Calculated properties

compound	space group	method	remark	result	lab value
Ba2IrNiCd4	Amm2	SevenNet-l3i5 (machine-learned potential)	without LO-TO splitting	ω_max(Γ) 133 cm^-1	-
delta′-Ti2N	I41/amd	r2SCAN meta-GGA	-	a-axis length 4.135 Å; cell parameter along the c axis 8.863 Å; calculated density 4.810 g cm⁻³; mean NN distance 2.052 Å; shortest center-to-vertex distance in the Ti coordination polyhedron 2.052 Å; maximum distance from Ti to its first-shell neighbors 2.074 Å	a = 4.14, c = 8.805 Å (δ', 298 K, nominal composition, outside single-phase range); Ti2N (P42/mnm): density 4.91 g/cm³ (X-ray density)